Computed values

1. CaAl2S2Se2 (Cccm), neutral Ca vacancy, 56-atom cell: DD-PBE0 computed maximum bandgap in the neighbourhood of the Fermi energy 3.837 eV, largest single-site spin moment (m$_{max}$) 0.100 μ_B
2. LaAgSeTe (11-20) (No. 166), 7.1 Å film: HISS valence band maximum below the vacuum level 5.1 eV
3. Tl$_3$NbO$_4$ (No. 44), Hg dopant on a Tl site (3-fold site), 1 in 12: r²SCAN+rVV10 total spin magnetic moment of the cell 1 μ_B, largest single-site spin moment (m$_{max}$) 0.188 μ_B
4. Ca5Cu2Cd (Fmmm), Sr substituting for Ca (9-fold site), 1 in 20: r²SCAN unit-cell edge length a 11.19 Å, unit cell dimension b 11.21 Å, c-axis length 14.80 Å, average distance from the dopant site to its 9 nearest neighbors 3.481 Å, relative variation of the volume per atom 1.144 %
5. RbCl3 (P-1), (100) surface, 16.5 Å film: GGA-PBEsol computed E$_g$ 2.3 eV
6. Ti4CuGa5 (P4/m): GGA-PBEsol electronic DOS in a window of about ±0.2 eV centered on the Fermi energy 0.631 states/eV per atom
7. BeZnTe2 (P3m1), (11-20) surface, 10.3 Å film: PBEsol+D3(BJ) (remark: doubtful: it includes the strain energy of another functional's geometry) specific surface energy 0.6 J m-2
8. RbAgF3 (I4/mcm): r²SCAN+rVV10 electronic DOS in a window of about ±0.4 eV centered on the Fermi energy 0.267 states/eV per atom
9. YFe4As2 (P42/mnm), (100) surface, 7.1 Å film: HSE magnetic moment per atom 1.5 μB per atom
10. ZrP (R3m), Sb substituting for P (site 2 of 2), 1 in 14: r²SCAN energy of substitution 2.8 eV
11. K2Na2HgAs2 (R-3m), (0001) surface, 9.4 Å film: PET-MAD-S 1.6 (machine-learned potential) specific surface energy 0.1 J m-2
12. MgH$_2$OCl$_2$ (100) (No. 62), 13.2 Å film: r²SCAN specific surface energy 0.3 J m-2
13. CaTl$_2$Br$_4$ (100) (No. 12), 12.2 Å film: GGA-PBEsol electron affinity χ 2.9 eV
14. ordered AlP$_{0.25}$As$_{0.75}$ (No. 6), neutral As self-interstitial, 32-atom cell, from the pure elements: rVV10 (remark: doubtful: it includes the strain energy of another functional's geometry) energy of formation 3.4 eV
15. cesium uranate (100) (No. 139), 8.7 Å film: HSEsol valence band maximum below the vacuum level 4.4 eV
16. Sr$_2$ZrAlO$_6$ (No. 225), Ti dopant on a Zr site, 1 in 4: HSEsol (remark: doubtful: the cells may be in different spin or electronic states, so their differences needn't come from the stated change) electronic DOS in a window of about ±0.4 eV centered on the Fermi energy 0.227 states/eV per atom